When the (010) face of orthorhombic Sr₄Mn₃O₁₀ (Cmce) is calculated with r²SCAN+U, the surface energy σ is 0.9 J/m². When the (01-15) face of rhombohedral Cu₉Au₅ (R-3m) is calculated with r2SCAN (remark: perhaps lowered by a distortion), the surface energy σ is 1.1 J/m². When the (132) face of orthorhombic Al₅Sb₃Te₃ (Pmm2) is calculated with r²SCAN+rVV10, the surface energy σ is 0.7 J/m². We ran r²SCAN+rVV10 on the (103) surface of Hg2GeSe4 (I-4) and found that its surface energy σ is 0.5 J/m².